crystal; symmetry; case; theory; remark; result
RuRh₂Pt; No. 119; (1 0 0) facet, thickness t = 3.8 Å; DFT-PBEsol; -; DOS near EF (about ±0.2 eV) 1.921 states/eV per atom
BaW₄O₁₂; No. 229; phosphorus replacing oxygen (PO), 1 out of 24; DFT-HSE06; -; ΔE_sub 6.64 eV
Y₃Ru₂Al₉; No. 71; neutral aluminum-on-yttrium antisite (AlY) (17-fold site), supercell of 28 atoms; DFT-PBEsol; doubtful: the average over energy may be far from the value at the Fermi level itself, and can even change the other way; DOS near EF (about ±0.4 eV) 0.395 states/eV per atom
MgSc₂Pt₂; No. 127; -; DFT-PBEsol; -; bulk elastic modulus 116 GPa
Ba3Mg4La; P4/mmm; -; r2SCAN+D3(BJ)-ATM; -; calculated E_gap 0.00 eV
Hg₂STe; No. 122; (1 1 0) facet, thickness t = 4.4 Å; mBEEF; doubtful: it includes the strain energy of another functional's geometry; surface energy per unit area 0.07 J m-2
Ni7Cu2; P-62m; -; MACE-MPA-0 (machine-learned potential); -; "shear modulus (VRH average) 64.36 GPa; Young's modulus E in the Hill approximation 172.1 GPa; single-crystal elastic constant C11 292.7 GPa; single-crystal elastic constant C12 140.3 GPa; single-crystal elastic constant C13 95.23 GPa; single-crystal elastic constant C33 333.6 GPa"
Ti₃NbMn₄; No. 47; tantalum replacing titanium (TaTi) (14-fold site), 1 out of 12; HSEsol; -; DOS near EF (about ±0.4 eV) 0.757 states/eV per atom
Cu₂Sb₂Se₅; No. 12; sheet, 1L; PET-OMat-S (machine-learned potential); doubtful: it includes the strain energy of another functional's geometry; formation energy per atom -0.12 eV atom⁻¹
TiVN2; P4/mmm; -; vdW-DF-cx; -; V/N 9.0 Å^3/atom
chromium diphosphide (CrP₂); No. 12; (1 0 0) facet, thickness t = 7.1 Å; DFT-PBEsol; -; WF 4.69 eV
Ba2CaAu; R3m; -; r2SCAN+SOC; doubtful: it includes the strain energy of another functional's geometry; formation energy per atom -0.37 eV atom⁻¹
MgCd₅S₂Te₄; No. 1; indium replacing cadmium (InCd) (site 4 of 5), 1 out of 10; DFT-r2SCAN; -; "calculated largest spacing between adjacent energy levels near the Fermi level 0.595 eV; calculated energy of the lowest unoccupied state relative to the highest occupied state 0.000 eV"
UCuSb₂; No. 129; (1 0 0) facet, thickness t = 6.4 Å; DFT (LDA); -; surface energy per unit area 1.26 J m-2
BaAu₁₂; No. 12; neutral gold monovacancy (VAu) (site 2 of 6), 26-atom supercell, Au-rich conditions; DFT-PBEsol; -; defect formation enthalpy ΔHf 0.88 eV
YbAuIn2; Cmcm; (001) surface, 15.0 Å film; DFT-PBEsol; -; calculated E_gap 0.00 eV
TaMo₃S₇Te; No. 156; neutral tantalum-on-molybdenum antisite (TaMo) (site 3 of 3), 36-site supercell, all Δμ = 0 relative to the elemental phases; rVV10; -; defect formation enthalpy ΔHf -0.67 eV
Ta2Nb5MoAsP7; Cm; close pair; DFT-HSE06; doubtful: it includes the strain energy of another functional's geometry; pair interaction energy (negative = attractive) -0.015 eV
BaPtPdAl2; Cmme; (110) surface, 4.5 Å film; DFT-PBEsol; -; surface energy per unit area 0.89 J m-2
TaNb₃Co₈; No. 156; neutral cobalt monovacancy (VCo) (site 2 of 4), 36-site supercell, all Δμ = 0 relative to the elemental phases; DFT-PBEsol; -; defect formation enthalpy ΔHf 2.22 eV
V4Co5Sb5; I-4; Mo substituting for V, 1 in 8; DFT-r2SCAN; -; ΔE_sub 1.09 eV
MoRu3Si2; P4/mmm; -; DFT-HSE06; -; DOS near EF (about ±0.4 eV) 0.296 states/eV per atom
BaZn₂AlSn; No. 107; (1 0 0) facet, thickness t = 9.2 Å; DFT-HSE06; doubtful: it includes the strain energy of another functional's geometry; surface energy per unit area 0.76 J m-2
PtNi₂CuAl₄; No. 47; manganese replacing nickel (MnNi) (site 2 of 2), 1 out of 8; DFT-PBEsol; -; "cell length a 2.931 Å; b lattice parameter 5.838 Å; length of lattice vector c 5.925 Å; average distance from the dopant site to its 8 nearest neighbors 2.474 Å; relative variation of the volume per atom 0.047 %"
Sr₅O₄; No. 87; tungsten replacing strontium (WSr) (5-fold site), 1 out of 20; r2SCAN+D3(BJ); doubtful: differences from other cells or methods may come from unequal k-meshes, smearings or other settings; largest local spin magnetic moment μ_spin 1.635 μB
Pb5CdS3Se3; Pmm2; -; DD-r2SCANH; -; "calculated largest spacing between adjacent energy levels near the Fermi level 0.795 eV; calculated energy of the lowest unoccupied state relative to the highest occupied state 0.795 eV"
Li₂PtBr₆; No. 162; sheet, 3-layer-thick film; mBEEF; -; ionization potential 7.56 eV
ZnSnSb2; I-42d; Ta substituting for Sn, 1 in 8; DFT-r2SCAN; -; calculated energy of the lowest unoccupied state relative to the highest occupied state 0.000 eV
Ta₈Pb; No. 139; -; DFT-r2SCAN; doubtful: the cell's symmetry or starting geometry may have kept it from a lower structure; "cell length a 9.910 Å; length of lattice vector c 3.425 Å"
ScTi₂Sb; No. 63; -; DFT-HSE06; doubtful: it includes the strain energy of another functional's geometry; formation energy per atom -0.65 eV atom⁻¹
YSeO₃F; No. 11; (0 1 0) facet, thickness t = 3.5 Å; r2SCAN+D3(BJ)-ATM; -; ionization potential 6.56 eV
InSnI₃; No. 12; (1 1 0) facet, thickness t = 4.3 Å; DFT-PBEsol; -; ionization potential 5.63 eV